According to PET-MAD-S 1.6 (machine-learned potential), Ga2Se5 (I4/m) has an elastic stiffness c44 of 17.69 GPa, a Hill-averaged Poisson ratio of 0.162, a longitudinal wave speed cL in a polycrystal of 3.267 km/s, a shear sound speed (polycrystalline) of 2.075 km/s and a Debye temperature from elastic constants of 231.6 K.

At the MACE-MPA-0 (machine-learned potential) level, MgZr₃N₄ (I4/mmm) shows an elastic stiffness c44 of 129.0 GPa, a Hill-averaged Poisson ratio of 0.235, a longitudinal wave speed cL in a polycrystal of 7.891 km/s, a shear sound speed (polycrystalline) of 4.642 km/s and a Debye temperature from elastic constants of 672.7 K.

At the PBEsol level, BeCd₃Te₄ (I4̄2m) shows an elastic stiffness c44 of 24.36 GPa, a Hill-averaged Poisson ratio of 0.324, a longitudinal wave speed cL in a polycrystal of 3.474 km/s, a shear sound speed (polycrystalline) of 1.773 km/s and a Debye temperature from elastic constants of 188.9 K.

According to MACE-MPA-0 (machine-learned potential), Ta5Mn4Rh (P4/mmm) has an elastic stiffness c44 of 94.88 GPa, a Hill-averaged Poisson ratio of 0.341, a longitudinal wave speed cL in a polycrystal of 4.969 km/s, a shear sound speed (polycrystalline) of 2.444 km/s and a Debye temperature from elastic constants of 333.6 K.